Calculated properties

PBEsol run on Fe₄Mo (I4/m), neutral Fe-on-Mo antisite, molybdenum-rich, 25 atoms/cell finished: formation enthalpy = -0.22 eV
PET-OMAD-S (machine-learned potential) run on Cu₄Ti (I4/m), (100) face, 5.8 Å thick finished: E_surf = 2.27 J/m2